Calculated properties

Rb2TlCr3F12 (R-3m) by DFT-r2SCAN => magnetic moment 0.50 μB per atom
orthorhombic ordered Ta0.5Nb1.5AsN (Pmm2, #25) by PET-OMat-S (machine-learned potential) => min. optical phonon freq. at Γ (imag. as negative) 76.17 cm-1
tetragonal ZnAu2SiS4 (I-42m, #121) by DFT-PBEsol => mean atomic volume 20.0 Å3/atom
monoclinic ordered NbAs0.25P0.75 (C2, #5) by AM05 => calculated bandgap 0.00 eV
trigonal GaBPSb (P3m1, #156) by PET-MAD-S 1.6 (machine-learned potential) => arithmetic mean of the Voigt and Reuss shear moduli 60.18 GPa, Young's modulus (Voigt–Reuss–Hill average) 147.2 GPa, elastic stiffness constant C11 181.9 GPa, elastic stiffness constant C12 51.80 GPa, elastic stiffness constant C13 26.31 GPa, elastic stiffness constant C33 225.8 GPa
Sn4Ge9C3 (P3m1) by DFT-r2SCAN => mean density of states in a window of roughly ±0.4 eV centred on E_F 0.124 states/eV per atom
orthorhombic TaScPb2O6 (Amm2, #38) by SevenNet-l3i5+D3(BJ) (machine-learned potential) => mean atomic volume 13.9 Å3/atom
trigonal Se (P3121) by DFT-HSE06 => calculated bandgap 1.71 eV; vs expt.: band gap 1.8 eV (0 K)
orthorhombic PbSi3Ge4 (Pmm2, #25) by DFT-r2SCAN => calculated bandgap 0.00 eV
monoclinic FeMoPPb (Pm, #6) by PET-OMat-S (machine-learned potential) => ΔH_f 0.06 eV per atom
MgNiTi4O8 (F-43m) by rSCAN => mean density of states in a window of roughly ±0.4 eV centred on E_F 0.550 states/eV per atom
rhombohedral In5PBiSb3 (R3m, #160) by PET-MAD-S 1.6 (machine-learned potential) => min. optical phonon freq. at Γ (imag. as negative) 25.51 cm-1
trigonal ordered SnMoS3.5Se0.5 (P3m1, #156), +1.5% [11-20] uniaxial strain, lateral dimensions fixed by DFT (LDA) => mean density of states in a window of roughly ±0.4 eV centred on E_F 0.197 states/eV per atom, strain energy 2.117 meV atom⁻¹, applied uniaxial stress (σ > 0 for tension) 2.395 GPa
monoclinic ZnSnMg6Se8 (C2/m, #12), (001) biaxial strain, ε = -3% by DFT-PBE => longest Se bond length in the first coordination shell 2.885 angstrom, lattice strain Δd/d_0 of the (001) planes 2.060 %
monoclinic InSc2N3 (C2/m, #12), (001) biaxial strain, ε = +1.6% by PET-OMAD-S (machine-learned potential) => strain energy 6.782 meV atom⁻¹, average of the two in-plane principal stresses (tension taken as positive) 5.669 GPa
TiPt2S2Se4, sheet by DFT-HSE06 => calculated E_g^dir 1.486 eV